Crystal, Symmetry, System, Method, E(ε) − E(0) [meV atom⁻¹], Mean in-plane stress (negative in compression) [GPa]
rutile germania, "P42/mnm, no. 136", "+1.5% biaxial strain in the (001) plane, other dimensions held", PBE, 4.532, 5.298